Calculations on the neutral Ga self-interstitial (Ga_i) in Hf2In4Ga [P4/mbm, #127] (28-atom cell) with DFT-PBEsol yield a density of states N(E) averaged over approximately E_F ± 0.4 eV of 0.413 states/eV per atom. Calculations on Sn incorporated on the Ge sublattice (Sn_Ge) (next to 6 Ni and 3 Pd) in PdNiGe [P31m, #157] (1 in 9) with DFT-r2SCAN yield a density of states N(E) averaged over approximately E_F ± 0.4 eV of 0.319 states/eV per atom. Calculations on a neutral Y-on-Mn antisite defect in YMn2B2 [I4/mmm] (25 atoms/cell) with r2SCAN+rVV10 yield a density of states N(E) averaged over approximately E_F ± 0.4 eV of 0.544 states/eV per atom, a spin polarization near the Fermi level of -0.17 %, a total spin moment per cell of 17.06 μB and a largest atomic spin magnetic moment of 2.388 μB. Calculations on a neutral vacant Sn site (Va_Sn) in Ca4SnP [P4/mmm, #123] (24-atom cell) with DFT-r2SCAN yield a density of states N(E) averaged over approximately E_F ± 0.4 eV of 0.486 states/eV per atom. Calculations on a neutral vacant Ge site (Va_Ge) in Ti2V2GeSi [P4mm, #99] (24-atom cell) with DFT (LDA) yield a density of states N(E) averaged over approximately E_F ± 0.4 eV of 0.807 states/eV per atom. Calculations on Sb incorporated on the W sublattice (Sb_W) in D019 WIr3 (25% Sb) with DFT (LDA) yield a density of states N(E) averaged over approximately E_F ± 0.4 eV of 0.558 states/eV per atom. With DFT (LDA), we obtain for YPd3Al2 [P63/mmc, #194] a density of states N(E) averaged over approximately E_F ± 0.4 eV of 0.430 states/eV per atom. Calculations on Hf incorporated on the Zr sublattice (Hf_Zr) (next to 5 Rh and 3 Ru) in Zr3RuRh2 [P-3m1, #164] (1 in 18) with DFT-HSE06 yield a density of states N(E) averaged over approximately E_F ± 0.4 eV of 0.697 states/eV per atom. Calculations on neutral antisite Cu on the Au sublattice (Cu_Au) (next to 10 Au and 2 Cu) in Au8Cu [I4/mmm, #139] (27-atom cell) with r2SCAN+D3(BJ) yield a density of states N(E) averaged over approximately E_F ± 0.4 eV of 0.265 states/eV per atom. With DFT-r2SCAN, we obtain for Ni4Zn3Ga [Pmma, #51] a density of states N(E) averaged over approximately E_F ± 0.4 eV of 0.411 states/eV per atom. With DFT-HSE06, we obtain for B incorporated on the C sublattice (B_C) in Ti2RhC [R-3m, #166] (1 in 7) a density of states N(E) averaged over approximately E_F ± 0.4 eV of 0.502 states/eV per atom. With r2SCAN+rVV10, we obtain for a neutral vacant O site (Va_O) (next to 2 Cr and 4 Mg) in Mg6CrNiO8 [P4/mmm, #123] (32-atom cell) a density of states N(E) averaged over approximately E_F ± 0.4 eV of 0.093 states/eV per atom, a spin polarization near the Fermi level of -34.54 %, a total spin moment per cell of 10.71 μB and a largest atomic spin magnetic moment of 3.136 μB. With DFT-PBEsol, we obtain for Nb3Si2 [P4/mbm, #127] a density of states N(E) averaged over approximately E_F ± 0.4 eV of 0.596 states/eV per atom. Calculations on neutral antisite In on the Al sublattice (In_Al) (next to 11 Al and 1 In) in InAl8 [I4/mmm, #139] (27-atom cell) with vdW-DF2 (remark: doubtful) yield a density of states N(E) averaged over approximately E_F ± 0.4 eV of 0.449 states/eV per atom. Calculations on neutral antisite Te on the In sublattice (Te_In) in Ba2InTe4 [P21/m, #11] (28-atom cell) with r2SCAN+D4 (remark: doubtful: the cells may differ in a second way, such as a distortion that only some of them made, so their differences needn't come from the stated change) yield a density of states N(E) averaged over approximately E_F ± 0.4 eV of 0.115 states/eV per atom. With rMS-RPBEl, we obtain for YW4O12 [I4/mmm, #139] a density of states N(E) averaged over approximately E_F ± 0.4 eV of 0.206 states/eV per atom. Calculations on neutral antisite Ti on the Nb sublattice (Ti_Nb) (site 2 of 3) in Zr2TiNb3N6 [P3m1, #156] (48-atom cell) with r2SCAN+SOC yield a density of states N(E) averaged over approximately E_F ± 0.4 eV of 0.364 states/eV per atom. With WC, we obtain for TiNi4Au [F-43m, #216] a density of states N(E) averaged over approximately E_F ± 0.4 eV of 0.787 states/eV per atom. With r2SCAN+SOC, we obtain for a neutral vacant Al site (Va_Al) (next to 9 Al, 1 Ru and 2 Y) in YRuAl11 [P-1, #2] (26-atom cell) a density of states N(E) averaged over approximately E_F ± 0.4 eV of 0.369 states/eV per atom. With DFT-HSE06, we obtain for a neutral vacant Sb site (Va_Sb) (next to 10 Ti) in Ti10AuSb5 [C2, #5] (32-atom cell) a density of states N(E) averaged over approximately E_F ± 0.4 eV of 0.574 states/eV per atom. With DFT-HSE06, we obtain for W incorporated on the Bi sublattice (W_Bi) in Ag2SnBiTe4 [P2/m, #10] (1 in 4) (remark: doubtful: a missing or small moment may come from starting with too little spin, or none) a density of states N(E) averaged over approximately E_F ± 0.4 eV of 0.232 states/eV per atom. With DFT-r2SCAN, we obtain for Re incorporated on the Mo sublattice (Re_Mo) in NbMoGe4 [C2/m, #12] (1 in 6) a density of states N(E) averaged over approximately E_F ± 0.4 eV of 0.303 states/eV per atom. With TASK, we obtain for a neutral vacant Ir site (Va_Ir) (site 1 of 2) in Ir3B2 [Fdd2, #43] (30-atom cell) a density of states N(E) averaged over approximately E_F ± 0.4 eV of 0.464 states/eV per atom. Calculations on the neutral Ni self-interstitial (Ni_i) in Y2Ni2Te [P-6m2, #187] (35-atom cell) with HISS yield a density of states N(E) averaged over approximately E_F ± 0.4 eV of 0.564 states/eV per atom.